| formula | symmetry | case | method | remark | result |
|---|---|---|---|---|---|
| zinc-blende SiGe | - | substitutional Cu on the Si site (Cu<sub>Si</sub>), an ordered alloy, charge -2, spin 1/2, about Cs symmetry, nucleus: Si with 4 Ge at 2.40 to 2.41 Å, 6.12 Å from the atom with the most spin, mean of 2 alike | DD-PBE0 on HSE06 geometries | - | Voronoi atomic spin population ρ 0.013 electrons |
| monoclinic HfO<sub>2</sub> | P2<sub>1</sub>/c | K interstitial (K<sub>i</sub>), using elemental reference phases for the atomic chemical potentials | HSE06 hybrid DFT | a lower state may be missing; not checked against measurements | energy of defect formation with the Fermi level at the gap centre 4.71 eV; ground-state defect charge for E<sub>F</sub> − E<sub>V</sub> = E<sub>g</sub>/2 1 e; formation energy (charge +1, Fermi level at VBM) 1.87 eV; formation energy (charge 0, Fermi level at VBM) 7.11 eV |